Computed values

SevenNet-l3i5 (machine-learned potential) predicts that Ta2Mo4CrWN4 (I4mm) (remark: doubtful: the cell and its end members may not have kept one structure) has an energy of mixing ΔE$_{mix}$ (reference states: TaMo$_{2}$CrN$_{2}$ and TaMo$_{2}$WN$_{2}$, both in space group P4mm) of -28.92 meV/atom.